DFT results

RuAl (ruthenium aluminide) in Pm-3m, interstitial-interstitial C–H complex, CsCl-type structure, 108-site supercell by r2SCAN meta-GGA (remark: not checked against measurements) -> binding energy of the lowest-energy configuration found (positive = attractive) 0.010 eV